Crystal; Symmetry; System; Method; Remark; Result
MgCd₅S₄Te₂; #156; -; LAK; doubtful: it includes the strain energy of another functional's geometry; formation energy -0.89 eV atom⁻¹
ZrSe; #129; -; PET-OMAD-S (machine-learned potential); without LO-TO splitting; ω_max(Γ) 213 cm^-1
SnInSb; #156; uniaxially strained by +0.75% along [0001]; r2SCAN; -; average volume per atom 29.6 Å^3/atom
ZrHf₃Se₈; #164; under 1 GPa pressure; r2SCAN+rVV10; -; average volume per atom 24.6 Å^3/atom
Ge₂Si₃; #166; -; HSE12s+SOC; -; computed direct gap Eg,dir 1.659 eV
PtSn₂Ti₂S₁₀; #164; with the lattice vectors of Zr₂Sn₂PtS₁₀; r2SCAN+rVV10; -; computed direct gap Eg,dir 0.520 eV
AlGaIn₃N₅; #160; -; PBEsol; -; average volume per atom 13.6 Å^3/atom
MnCrNb₂; #225; -; r2SCAN; without LO-TO splitting; ω_max(Γ) 270 cm^-1